Computed values

a-SiO2 with an OH site density of 4.1 sites/nm², reaction O-H* + SiH2(NEt2)2 → O-SiH2(NEt2)* + HNEt2 (SiH2(NEt2)2 = bis(diethylamino)silane), in-plane cell area 1.45 nm², pressure of the gas 10 Pa by transition-state theory on HSE06-D3(BJ)//r2SCAN+rVV10 (remark: not checked against measurements; one patch of a glass that a learned potential made; the reference surface relaxed to a lower form; the slab has a lower form) → log10[k_des(product) (s⁻¹)] at 250 °C 12.6